DFT results

formula, space group, system, method, remark, result
tetragonal WTaO₄, "P4̄2₁m, #113", "nitrogen-on-oxygen substitution (N_O) (next to 2 Ta and 1 W), 1 of 16 replaced", GGA-PBE, -, electronic DOS in a window of about ±0.4 eV centered on the Fermi energy 0.377 states/eV per atom
Ge2Si3C3Sn2, P3m1, "Al substituting for Ge (4-fold site), 16.7% Al", PBE+D3, -, electronic DOS in a window of about ±0.4 eV centered on the Fermi energy 0.115 states/eV per atom
orthorhombic W₃Ta₃B₂P₂, "Amm2, #38", -, DFT-LDA, -, electronic DOS in a window of about ±0.4 eV centered on the Fermi energy 0.515 states/eV per atom
Nb3S4, P63/m, "Cl substituting for S (6-fold site), 1 in 16", GGA-PBE, doubtful, electronic DOS in a window of about ±0.4 eV centered on the Fermi energy 0.331 states/eV per atom
tetragonal CSi₇, "P4̄m2, #115", -, GGA-PBEsol, -, electronic DOS in a window of about ±0.4 eV centered on the Fermi energy 0.091 states/eV per atom
monoclinic Ir₂MoWO₁₀, "Cm, #8", -, DFT-LDA, -, electronic DOS in a window of about ±0.4 eV centered on the Fermi energy 0.291 states/eV per atom; excess enthalpy over a mechanical mixture of Amm2 IrMoO₅ and Amm2 IrWO₅ -0.830 meV per atom
Ti2C, I41/amd, -, GGA-PBEsol, -, electronic DOS in a window of about ±0.4 eV centered on the Fermi energy 0.519 states/eV per atom
merenskyite (palladium ditelluride), -, -, LAK, -, electronic DOS in a window of about ±0.4 eV centered on the Fermi energy 0.405 states/eV per atom
trigonal ordered In₀.₅Al₀.₅As, "P3̄m1, #164", "tin-on-arsenic substitution (Sn_As), dopant: Sn, 25%", vdW-DF-C09, -, electronic DOS in a window of about ±0.4 eV centered on the Fermi energy 0.335 states/eV per atom
HfSnS₄, -, "chlorine-on-sulfur substitution (Cl_S) (next to 2 Hf and 1 Sn) in a sheet, dopant: Cl, 12.5%", GGA-PBE, -, electronic DOS in a window of about ±0.4 eV centered on the Fermi energy 0.160 states/eV per atom
orthorhombic Zr₃CN₂, "Fmmm, #69", -, GGA-PBEsol, -, electronic DOS in a window of about ±0.4 eV centered on the Fermi energy 0.259 states/eV per atom
ε-dititanium nitride, "P4₂/mnm, #136", "neutral vacant titanium site (Va_Ti), 24 atoms/cell", GGA-PBEsol, -, electronic DOS in a window of about ±0.4 eV centered on the Fermi energy 0.610 states/eV per atom